fluorinated α-Al2O3(0001), with 10.2 F per nm², reaction Al(OiPr)2* + F* + iPrOH(g) → Al(OiPr)3* + HF(g) at a top Al atom (originally bonded to 3 F and 3 O), in a rebuilt form of the surface, 1.37 nm² cell by HSE06-D3(BJ)//r2SCAN+rVV10 (remark: not checked against measurements; the surface has many rebuilt forms, and lower ones may exist) → reaction energy of ligand uptake -0.01 eV
the reaction CCOH* → CCO* + H* on Ir(100) by r2SCAN+rVV10//rev-vdW-DF2 (remark: not checked against measurements) → energy change of the surface reaction, each species adsorbed on its own -0.48 eV
SiH2I2* → SiH2I* + I* on Ni/Si-terminated NiSi(111) with 1.9 acac per nm², 1.54 nm² cell, acac: acetylacetonate by optB88-vdW//rev-vdW-DF2 (remark: the same calculation in rev-vdW-DF2 missed its lab check on clean surfaces' barriers; no saddle was found on the path) → activation energy along the proposed path, from the adsorbed reactant 0.21 eV, proposed-path E_max relative to infinitely separated product adsorbates 1.38 eV
the gas-phase dissociative electron attachment e⁻ + MgCl(NiPr2) → Mg(NiPr2)⁻ + Cl by r2SCAN-D4//ωB97X-D3(BJ) (remark: not checked against measurements) → thermochemical threshold at 0 K 4.00 eV
the transition state of the gas-phase oxidative addition Mo(CH2CHCHCH2)2 + HI → MoH(CH2CHCHCH2)2I, triplet path by ωB97X-D3(BJ) → magnitude of the imaginary vibrational frequency 431 cm-1, sum of Hirshfeld atomic charges Σq over the fragment from reactant 1 -0.17 e, integrated spin density on the atoms of reactant 1 1.86
polar orthorhombic ZrO2 (space group 29) with cation-site Er at 6.25% and compensating O vacancies on 1.56% of the O sublattice, (111) film, biaxial strain ε = 0%, one Zr30Er2O63 quasirandom cell, lowest-lying unconstrained +P to −P path found, 32 f.u. by r²SCAN (remark: not checked against measurements) → energy barrier for polarization reversal 28.3 meV per formula unit
wurtzite ZnO (P63mc), Cu on Zn's site next to N on O's site, charge +3, spin 1/2, about Cs symmetry, nucleus: Cu with 2 O at 1.81 Å and 1 N at 1.88 Å, part of the defect, 1.88 Å from the atom with the most spin by HSE06 (remark: may be spin-contaminated) → N↑ − N↓ in the atom's Voronoi cell -0.477 electrons, local s-channel spin population (PAW-sphere projection) -0.008 electrons, spin-up minus spin-down p occupation in the atom's PAW sphere 0.004 electrons, d-projected spin magnetization within the atom's PAW sphere -0.466 electrons
tetragonal SrTiO3 (I4/mcm), F on O's site next to Mg on Ti's site, charge 0, spin 1/2, on the O site with 4 Sr and 2 Ti at a mean 2.49 Å, about C1 symmetry, nucleus: Ti with 6 O at 1.85 to 2.09 Å, 2.02 Å from the atom with the most spin by HSE06 (remark: this charge is never the stable one; some of the distortion may be the host's own) → isotropic hyperfine parameter a for ⁴⁷Ti 3.85 MHz, A_dip(⁴⁷Ti) (A∥ = A_iso + 2A_dip) -0.28 MHz, ⁴⁷Ti quadrupolar coupling constant 15.7 MHz, asymmetry parameter of the electric-field-gradient (EFG) tensor 0.23, N↑ − N↓ in the atom's Voronoi cell -0.032 electrons, local s-channel spin population (PAW-sphere projection) -0.002 electrons